barium strontium magnesium phosphide BaSrMgP2 [Cmc21] by r²SCAN+rVV10 and r²SCAN => band center of the strongest IR absorption 230 cm^-1, intensity of the strongest infrared line 451 km/mol, IR intensity summed over all modes 2572 km/mol, highest LO frequency of the IR-active modes 357 cm^-1
CaB2S3O13 [P21/m], CB electrons by HSE06 with spin–orbit coupling => thermopower S with 1e+18 carriers/cm³ at 900 K -576 uV/K, thermopower S with 1e+19 carriers/cm³ at 900 K -378 uV/K, thermopower S with 1e+20 carriers/cm³ at 900 K -190 uV/K, thermopower S with 1e+21 carriers/cm³ at 900 K -43 uV/K
ordered Cd0.5Zn0.5O [P-4m2], CB electrons by HSE06 with spin–orbit coupling => thermopower S with 1e+18 carriers/cm³ at 900 K -433 uV/K, thermopower S with 1e+19 carriers/cm³ at 900 K -241 uV/K, thermopower S with 1e+20 carriers/cm³ at 900 K -91 uV/K
Ba(ClO3)2·H2O [C2/c], hole carriers by r²SCAN with spin–orbit coupling (remark: The holes are so heavy that they may hop rather than move in bands, which the calculation assumes) => thermopower S with 1e+18 carriers/cm³ at 900 K 834 uV/K, thermopower S with 1e+19 carriers/cm³ at 900 K 636 uV/K, thermopower S with 1e+20 carriers/cm³ at 900 K 438 uV/K, thermopower S with 1e+21 carriers/cm³ at 900 K 238 uV/K
calcium pyrophosphate (Ca2P2O7) [C2/m] by HSE06 => optical dielectric constant 2.56, real part of the refractive index 1.60, optical birefringence 0.027, R (below Eg) 0.053, electronic part of the polarisability (αel) 11.7 Å³ per formula unit; vs lab value: Ca2P2O7 (phase not stated): refractive index 1.6 (anisotropic crystal)
trivanadium tetrasulfide (V3S4) [P63/m] by r²SCAN => αV/3 at 100 K 5.7 ppm/K, αV/3 at 200 K 10.4 ppm/K, αV/3 at 300 K 12.0 ppm/K, αV/3 at 400 K 12.7 ppm/K, αV/3 at 500 K 13.1 ppm/K, αV/3 at 700 K 13.5 ppm/K
gadolinium iodate (Gd(IO3)3) [P21/c] by r²SCAN and HSE06 => band center of the strongest IR absorption 749 cm^-1, intensity of the strongest infrared line 1429 km/mol, IR intensity summed over all modes 7368 km/mol, highest LO frequency of the IR-active modes 882 cm^-1
vanadyl arsenate (VO(AsO4)) [Pnma], hole carriers by r²SCAN with spin–orbit coupling => maximum PF/τ at 300 K 13 ×10¹⁰ W/(m K² s), maximum PF/τ at 600 K 23 ×10¹⁰ W/(m K² s), maximum PF/τ at 900 K 28 ×10¹⁰ W/(m K² s)
BaMnTeO6 [P312] by r²SCAN+U => one-dimensional rms displacement of Ba atoms at 298 K 0.092 angstrom, one-dimensional rms displacement of Mn atoms at 298 K 0.068 angstrom, one-dimensional rms displacement of Te atoms at 298 K 0.065 angstrom, one-dimensional rms displacement of O atoms at 298 K 0.089 angstrom
PdTeI [P42/mmc] by r²SCAN => highest phonon energy ħω_max 26 meV
ilmenite-type potassium metaantimonate, evaluated at temperature T = 600 K by r²SCAN => median speed of heat-carrying phonons along the highest-κ direction 2.5 km/s, median lifetime of phonons carrying heat along the best-conducting direction 4.4 ps
SrB2C2 [I4/mcm] by HSE06 with spin–orbit coupling => carrier concentration n = p in the undoped material at 600 K 2.9e+16 cm⁻³, carrier concentration n = p in the undoped material at 900 K 8.7e+17 cm⁻³